DFT results

full-Heusler ScPd₂Sn, (110)-oriented surface, thickness t = 4.6 Å by r2SCAN => work function 3.84 eV
Pd5AgP in P4/mmm, Hg substituting for Ag, 1 in 4 by HSE06 => substitution energy -0.79 eV
IrPdGe2 in Pmn21, (100) surface, 5.4 Å film by HSE06 => density of states within about 0.2 eV of the Fermi level 0.290 states/eV per atom
W2SSeTe2 in P3m1 by r2SCAN+rVV10 => lattice constant a 3.386 Å, lattice constant c 13.56 Å
Ni3 Si4 Ti2 in P3̄m1, (112̄0)-oriented surface, thickness t = 3.8 Å by HSE12s => density of states within about 0.2 eV of the Fermi level 0.497 states/eV per atom
Bi1 S2 Sb3 Se4 in Pm by r2SCAN+D3(BJ) => hole mass (harmonic mean over directions) 0.234 m_e, shear modulus (Hill average) 16.42 GPa, Young's modulus (Hill average) 40.14 GPa, energy of mixing from Bi2SSe2 and Sb2SSe2 in the R-3m structure -0.938 meV/atom, Poisson's ratio (Hill average) 0.223
Co1 Mo2 Ni1 Rh4 in Ima2 by MACE-MPA-0 (machine-learned potential) => transverse speed of sound in a polycrystal 3.422 km/s, elastic Debye temperature 476.4 K
Co2 Fe3 Mn2 in C2/m, (110)-oriented surface, thickness t = 11.4 Å by HSE06 => net moment 3.00 μB per atom